crystal	symmetry	system	theory	minimum surface energy among (001) terminations at the C-rich end of the chemical potential range [J m⁻²]	work function Φ of the lowest-energy (001) surface termination at the C-rich limit [eV]
HfTa3C2	P-3m1	face: (0 0 1), rich: C	DFT (r2SCAN)	2.33	4.68